DFT results

PET-OMat-S (machine-learned potential) predicts that PbVCs2Br6 (Fm-3m, no. 225) has a compression modulus of 23 GPa.